First-principles data

HSE06+D3(BJ) predicts that CaVI4 (space group P2/m) has a maximum local spin moment of 2.688 Bohr magnetons. SCAN gives Ba2SrPbTe4 (space group P2/m) a cell volume per atom of 39.9 A^3/atom.